Computed values

Q: What does r²SCAN give for monoclinic HfMnAu4 [#12] ([010], [100] shear strain component = +3%)?
A: The lowest zone-center optical phonon frequency (negative if imaginary) is 64.99 cm⁻¹.

Q: What does GGA-PBEsol give for Pb2SnSSe2 [Imm2]?
A: The lowest zone-center optical phonon frequency (negative if imaginary) is 26.30 cm⁻¹.

Task: estimate the GGA-PBEsol result for rhombohedral FrRb2Ag3Sb2 [#166].
Answer: lowest zone-center optical phonon frequency (negative if imaginary) 34.64 cm⁻¹

Task: estimate the HISS result for rhombohedral Au5Sn [#155].
Answer: lowest zone-center optical phonon frequency (negative if imaginary) 40.00 cm⁻¹

Task: estimate the r²SCAN result for tetragonal Li2InGaS4 [#82] (pressure: 8 GPa).
Answer: lowest zone-center optical phonon frequency (negative if imaginary) 87.07 cm⁻¹, relative permittivity ε_r (electronic contribution, averaged over directions) 4.820, isotropically averaged refractive index n(λ → ∞) 2.196 and birefringence Δn (n_e − n_o) 0.042

Task: estimate the PET-MAD-S 1.6 (machine-learned potential) result for orthorhombic SrCa2SSe2 [#71] (under biaxial strain of -3.6% in the (001) plane).
Answer: lowest zone-center optical phonon frequency (negative if imaginary) 109.2 cm⁻¹

Q: What does optB88-vdW give for tetragonal ScRhPt2 [#123]?
A: The lowest zone-center optical phonon frequency (negative if imaginary) is 112.7 cm⁻¹.

Task: estimate the HSE result for rhombohedral cesium iodate [#160].
Answer: lowest zone-center optical phonon frequency (negative if imaginary) 67.05 cm⁻¹